DFT results

According to r2SCAN+rVV10, AgPdY (space group Pnma) has a formation enthalpy of -0.63 eV atom⁻¹.
At the HSE06+D3 level, lithium nitride (Li3N) (space group P63/mmc) shows a formation enthalpy of -0.59 eV atom⁻¹. Experiment gives Li3N (P6/mmm) a formation enthalpy of -164 kJ/mol.
According to r2SCAN, Ti5Re4Cu (space group P4/mmm) has a formation enthalpy of -0.39 eV atom⁻¹.
According to r2SCAN, UCa3N4 (space group I4/mmm) has a formation enthalpy of -1.50 eV atom⁻¹.
At the r2SCAN level, ZrCa2O4 (space group Pbam) shows a formation enthalpy of -3.49 eV atom⁻¹.
At the HSE06 level, delafossite AgLuO2 shows a formation enthalpy of -2.34 eV atom⁻¹.
According to r2SCAN, Ga3Ru4V (space group I4/mmm) has a formation enthalpy of -0.45 eV atom⁻¹.
At the r2SCAN level, FeAsTe (space group P21/c) shows a formation enthalpy of -0.12 eV atom⁻¹.
At the r2SCAN level, scheelite-type sodium pertechnetate (space group I41/a) shows a formation enthalpy of -1.79 eV atom⁻¹.
According to HSE06, magnesium hydroxyfluoride (Mg(OH)F) (space group Pnma) has a formation enthalpy of -2.52 eV atom⁻¹.
According to r2SCAN, Ga4HgAs4S (space group Cm) has a formation enthalpy of -0.42 eV atom⁻¹.
According to r2SCAN+U, VCuSbO6 (space group Pc) has a formation enthalpy of -1.65 eV atom⁻¹.